Calculated properties

Within r²SCAN+rVV10, In<sub>16</sub>Ge<sub>15</sub>RuTe<sub>48</sub> (P31m) is found to have an incompressibility of 27 GPa. ZnAlSbTe (R3m) was studied in r²SCAN+rVV10, where its ΔH<sub>f</sub> equals -0.38 eV per atom. ErAgSn (P63mc) (element: Sn) was studied in r²SCAN+rVV10, calibrated, where its IS (119Sn) equals 1.66 mm/s. Within r2SCAN, Mg<sub>3</sub>Ag<sub>4</sub>In (01-18) (R-3m) (remark: on (01−18), next to Ag) is found to have a r2SCAN energy of H<sub>2</sub> fragments coadsorbed on neighboring sites of 0.01 eV. Within r2SCAN, LiV2F6 (P42/mnm) is found to have a ΔH<sub>f</sub> of -3.23 eV per atom. Within r2SCAN, ZrCrSi (Pnma) (spin-unpolarized) is found to have a mean atomic volume of 15.4 Å^3/atom. Within r2SCAN, HfVW (121) (Imma) (remark: on (121), O next to Hf, H to Hf and V) is found to have a dissociation barrier of adsorbed H<sub>2</sub>O (r2SCAN) of 0.20 eV and a transition-state energy E<sub>TS</sub> for dissociative adsorption of H<sub>2</sub>O (r²SCAN) of -0.92 eV. Hg<sub>7</sub>In<sub>32</sub>IrSe<sub>24</sub> (100) (P1) was studied in r²SCAN+rVV10, where its surface energy σ equals 0.41 J m⁻².